DFT results

1. interstitial H in amorphous Ga-Zn oxide (Ga:Zn = 1:1): HSE06 + transition-state theory with r2SCAN prefactors (remark: a learned potential made the glass; the activation energy is too high, to judge by measurements) SD over samples of the activation energy for defect diffusion (charge +1, 100–400 °C) 0.13 eV
2. V_O in a-In-Ga-Zn-O (In:Ga:Zn = 5:1:3): HISS + transition-state theory with r2SCAN prefactors (remark: a learned potential made the glass; not checked against measurements) SD over samples of the activation energy for defect diffusion (charge +2, 100–400 °C) 0.24 eV
3. vacant O site in amorphous In–Ga oxide (In:Ga = 1:5): DD-PBE0 + transition-state theory with r2SCAN prefactors (remark: a learned potential made the glass; not checked against measurements) SD over samples of the activation energy for defect diffusion (charge +2, 100–400 °C) 0.27 eV
4. interstitial H in amorphous In-Ga oxide (In:Ga = 2:1): DD-PBE0 + transition-state theory with r2SCAN prefactors (remark: a learned potential made the glass; the activation energy is too high, to judge by measurements) SD over samples of the activation energy for defect diffusion (charge +1, 100–400 °C) 0.13 eV
5. interstitial hydrogen in low-density amorphous InGaZnO4 (4.75 g/cm³): HSE06 (relaxed in HSE06) + transition-state theory with r2SCAN prefactors (remark: a learned potential made the glass; the activation energy is too high, to judge by measurements) SD over samples of the activation energy for defect diffusion (charge +1, 100–400 °C) 0.23 eV
6. a-In-Ga-Zn-O (In:Ga:Zn = 3:1:2) containing an H_i defect: HSE06 (relaxed in HSE06) + transition-state theory with r2SCAN prefactors (remark: a learned potential made the glass; the activation energy is too high, to judge by measurements) SD over samples of the activation energy for defect diffusion (charge +1, 100–400 °C) 0.20 eV
7. V_O in a-In-Ga-Zn-O (In:Ga:Zn = 2:3:1): HSE06 + transition-state theory with r2SCAN prefactors (remark: a learned potential made the glass; not checked against measurements) SD over samples of the activation energy for defect diffusion (charge +2, 100–400 °C) 0.31 eV
8. interstitial H in amorphous In-Ga-Zn oxide (In:Ga:Zn = 4:1:1): HISS + transition-state theory with r2SCAN prefactors (remark: a learned potential made the glass; the activation energy is too high, to judge by measurements) SD over samples of the activation energy for defect diffusion (charge +1, 100–400 °C) 0.29 eV
9. a-In-Ga-Zn-O (In:Ga:Zn = 1:3:6) containing an H_i defect: HISS + transition-state theory with r2SCAN prefactors (remark: a learned potential made the glass; the activation energy is too high, to judge by measurements) SD over samples of the activation energy for defect diffusion (charge +1, 100–400 °C) 0.12 eV
10. a-In-Ga-Zn-O (In:Ga:Zn = 5:1:6) containing an H_i defect: DD-PBE0 + transition-state theory with r2SCAN prefactors (remark: a learned potential made the glass; the activation energy is too high, to judge by measurements) SD over samples of the activation energy for defect diffusion (charge +1, 100–400 °C) 0.11 eV
11. H_i in a-In-Zn-O (In:Zn = 1:2): HSE06 (relaxed in HSE06) + transition-state theory with r2SCAN prefactors (remark: a learned potential made the glass; the activation energy is too high, to judge by measurements) SD over samples of the activation energy for defect diffusion (charge +1, 100–400 °C) 0.12 eV
12. H_i in a-Ga-Zn-O (Ga:Zn = 1:2): HISS + transition-state theory with r2SCAN prefactors (remark: a learned potential made the glass; the activation energy is too high, to judge by measurements) SD over samples of the activation energy for defect diffusion (charge +1, 100–400 °C) 0.16 eV
13. interstitial H in amorphous In-Zn oxide (In:Zn = 2:1): HSE06 + transition-state theory with r2SCAN prefactors (remark: a learned potential made the glass; the activation energy is too high, to judge by measurements) SD over samples of the activation energy for defect diffusion (charge +1, 100–400 °C) 0.20 eV
14. an O vacancy in amorphous In-Ga-Zn oxide (In:Ga:Zn = 2:1:2): HSE06 + transition-state theory with r2SCAN prefactors (remark: a learned potential made the glass; not checked against measurements) SD over samples of the activation energy for defect diffusion (charge +2, 100–400 °C) 0.13 eV
15. H_i in a-Ga-Zn-O (Ga:Zn = 2:1): HSE06 + transition-state theory with r2SCAN prefactors (remark: a learned potential made the glass; the activation energy is too high, to judge by measurements) SD over samples of the activation energy for defect diffusion (charge +1, 100–400 °C) 0.12 eV
16. vacant O site in amorphous In–Zn oxide (In:Zn = 1:1): r2SCAN + transition-state theory (remark: a learned potential made the glass; not checked against measurements) SD over samples of the activation energy for defect diffusion (charge +2, 100–400 °C) 0.21 eV
17. V_O in a-In-Ga-Zn-O (In:Ga:Zn = 2:1:3): HSE06 + transition-state theory with r2SCAN prefactors (remark: a learned potential made the glass; not checked against measurements) SD over samples of the activation energy for defect diffusion (charge +2, 100–400 °C) 0.27 eV
18. vacant O site in amorphous Ga–Zn oxide (Ga:Zn = 1:5): HISS + transition-state theory with r2SCAN prefactors (remark: a learned potential made the glass; not checked against measurements) SD over samples of the activation energy for defect diffusion (charge +2, 100–400 °C) 0.16 eV
19. H_i in a-In-Ga-O (In:Ga = 1:1): r2SCAN + transition-state theory (remark: a learned potential made the glass; the activation energy is too high, to judge by measurements) SD over samples of the activation energy for defect diffusion (charge +1, 100–400 °C) 0.14 eV
20. V_O in a-In-Ga-Zn-O (In:Ga:Zn = 1:1:4): DD-PBE0 + transition-state theory with r2SCAN prefactors (remark: a learned potential made the glass; not checked against measurements) SD over samples of the activation energy for defect diffusion (charge +2, 100–400 °C) 0.14 eV
21. vacant O site in amorphous In–Ga oxide (In:Ga = 1:2): HSE06 + transition-state theory with r2SCAN prefactors (remark: a learned potential made the glass; not checked against measurements) SD over samples of the activation energy for defect diffusion (charge +2, 100–400 °C) 0.39 eV
22. H_i in a-In-Ga-O (In:Ga = 3:1): HSE06 (relaxed in HSE06) + transition-state theory with r2SCAN prefactors (remark: a learned potential made the glass; the activation energy is too high, to judge by measurements) SD over samples of the activation energy for defect diffusion (charge +1, 100–400 °C) 0.22 eV
23. H_i in a-Ga-Zn-O (Ga:Zn = 5:1): HSE06 + transition-state theory with r2SCAN prefactors (remark: a learned potential made the glass; the activation energy is too high, to judge by measurements) SD over samples of the activation energy for defect diffusion (charge +1, 100–400 °C) 0.31 eV
24. a-In-Ga-Zn-O (In:Ga:Zn = 3:1:1) containing an H_i defect: HSE06 (relaxed in HSE06) + transition-state theory with r2SCAN prefactors (remark: a learned potential made the glass; the activation energy is too high, to judge by measurements) SD over samples of the activation energy for defect diffusion (charge +1, 100–400 °C) 0.13 eV
25. O-site vacancy in the amorphous phase of Ga2O3: HSE06 (relaxed in HSE06) + transition-state theory with r2SCAN prefactors (remark: a learned potential made the glass; not checked against measurements) SD over samples of the activation energy for defect diffusion (charge +2, 100–400 °C) 0.26 eV
26. H_i in a-In-Zn-O (In:Zn = 1:5): HSE06 + transition-state theory with r2SCAN prefactors (remark: a learned potential made the glass; the activation energy is too high, to judge by measurements) SD over samples of the activation energy for defect diffusion (charge +1, 100–400 °C) 0.15 eV